DFT results

| compound | case | theory | remark | E$_{mix}$ (reference: PtTe$_2$ and PtS$_2$ sheets of the same type) [meV atom⁻¹] |
|---|---|---|---|---|
| Pt4Te5S3 | sheet | rSCAN | doubtful: it includes the strain energy of another functional's geometry | 43.44 |
| PtSTe | 2D slab | SevenNet-l3i5 (machine-learned potential) | doubtful: the cell and its end members may not have kept one structure | 27.42 |